First-principles data

| Compound | Space group | Functional | Formation energy per atom [eV atom⁻¹] |
|---|---|---|---|
| KGaSiS4 | I-4, no. 82 | DFT-LDA | -1.00 |